Q: What does BEEF-vdW give for rhombohedral Y$_{4}$SeS$_{2}$ (R$\bar{3}$m)?
A: The density of states within about 0.2 eV of the Fermi level is 0.548 states/eV per atom.

Q: What does SG4 give for the (001) surface of orthorhombic Zr$_{2}$CuGe$_{4}$ (Cmcm) (9.4 Å film)?
A: The density of states within about 0.2 eV of the Fermi level is 0.492 states/eV per atom.

Task: estimate the r2SCAN+rVV10 result for the (110) surface of CaF2-type FeSi$_{2}$ (9.4 Å film).
Answer: density of states within about 0.2 eV of the Fermi level 0.654 states/eV per atom

Q: What does DFT-LDA give for the (110) surface of monoclinic W$_{5}$Cr (C2/m) (8.9 Å film)?
A: The density of states within about 0.2 eV of the Fermi level is 0.863 states/eV per atom.

Q: What does GGA-PBEsol give for a (0001) surface slab of Ta$_{2}$WCo$_{9}$ (about 12 Å thick ({111} on the underlying cubic axes), with Rh for the outermost Co)?
A: The density of states within about 0.2 eV of the Fermi level is 0.976 states/eV per atom.

Task: estimate the HSE03 result for the (311) surface of fcc Ir (Fm$\bar{3}$m) (3.5 Å film).
Answer: density of states within about 0.2 eV of the Fermi level 1.149 states/eV per atom

Task: estimate the r2SCAN+D4 result for Cu7Al3 (C2/m).
Answer: density of states within about 0.2 eV of the Fermi level 0.248 states/eV per atom

Task: estimate the r2SCAN meta-GGA result for rhombohedral ScMoO$_{2}$ (R$\bar{3}$m).
Answer: density of states within about 0.2 eV of the Fermi level 0.486 states/eV per atom and mean Fermi velocity 4.602 10⁵ m/s